Simulation summary

Task: estimate the PBE0-D4//rev-vdW-DF2 result for solid Pt(C8H8F6NO2)2 (C8H8F6NO2 has SMILES COCCN=C(C=C([O-])C(F)(F)F)C(F)(F)F) (hypothetical molecular crystal isostructural with the Pd analogue, space group P-1, 2 f.u. per primitive cell, ordered approximation to a disordered crystal) (remark: the same calculation in rev-vdW-DF2 missed its lab check on differences between like compounds).
Answer: enthalpy change on sublimation at 298 K 113.6 kJ/mol